The (110) surface of sulvanite-type Cu3TaSe4 (P-43m) was studied in r2SCAN, where its surface energy equals 0.60 J/m2.
The (02-21) surface of Hf2AuAl3 (R-3m) was studied in r2SCAN, where its surface energy equals 1.80 J/m2.
Within r2SCAN, the (21-31) surface of Ag3Al (R3) is found to have a surface energy of 1.17 J/m2.
The (20-21) surface of kotulskite (PdTe) (P63/mmc) was studied in r2SCAN, where its surface energy equals 0.47 J/m2.
Within r2SCAN, the (210) NaAgO surface (I4/mmm, tetragonal) is found to have a surface energy of 0.54 J/m2.
the (001) Sc<sub>3</sub>Ni<sub>2</sub>Zn<sub>9</sub> surface (Immm, orthorhombic) (spin polarisation off) was studied in r2SCAN, where its surface energy equals 1.11 J/m2.
Within r2SCAN+rVV10, the (100) K<sub>2</sub>GeSe<sub>4</sub> surface (P2<sub>1</sub>/c, monoclinic) is found to have a surface energy of 0.17 J/m2.
Within r2SCAN, the (101) surface of Cu2ZnGeTe2S2 (P1) is found to have a surface energy of 0.43 J/m2.
The (110) surface of Sc3ZnO (Pm-3m) was studied in r2SCAN, where its surface energy equals 1.66 J/m2.
the (100) Ba<sub>2</sub>Pd<sub>2</sub>Sn surface (Fdd2, orthorhombic) was studied in r2SCAN, where its surface energy equals 0.72 J/m2.
Within r2SCAN+rVV10, the (101) surface of SrZnSe2 (Pmn21) is found to have a surface energy of 0.56 J/m2.
Within r2SCAN, the (10-12) Y<sub>5</sub>Pt<sub>3</sub> surface (P6<sub>3</sub>/mcm, hexagonal) is found to have a surface energy of 0.97 J/m2.
The (011) surface of Sr4Ag3Mn2O4S4 (Ibam) was studied in r2SCAN, where its surface energy equals 0.76 J/m2.
the (110) Sr<sub>4</sub>BiAsO surface (I4mm, tetragonal) was studied in r2SCAN+rVV10, where its surface energy equals 0.72 J/m2.
the (10-10) V<sub>3</sub>Mo<sub>3</sub>Si<sub>2</sub> surface (R32, rhombohedral) was studied in r2SCAN, where its surface energy equals 2.97 J/m2.
Within r2SCAN, the (001) surface of Pd4SnSb3 (Imm2) is found to have a surface energy of 0.83 J/m2.